Calculated properties

AgTeCl₂F₄ (space group I4/mmm, No. 139) | PET-MAD-S 1.6 (machine-learned potential) | volume: 23 Å³/atom